Computed values

La6BiSb3Te2 (P-1)
functional: r2SCAN meta-GGA
average DOS within approximately ±0.4 eV of the Fermi level: 0.379 states/eV per atom

hexagonal LaPdNi3B (P6/mmm), point defect Pd_La[0] (18-fold site), 36-atom cell
functional: HSE06 hybrid DFT
average DOS within approximately ±0.4 eV of the Fermi level: 0.231 states/eV per atom

SrMg2Rh (R3m)
functional: DFT (PBEsol)
average DOS within approximately ±0.4 eV of the Fermi level: 0.500 states/eV per atom

hexagonal Ca2PdCuP2 (P-6m2), point defect Ag_Pd, 1 in 4
functional: HSE06 hybrid DFT
remark: doubtful
average DOS within approximately ±0.4 eV of the Fermi level: 0.142 states/eV per atom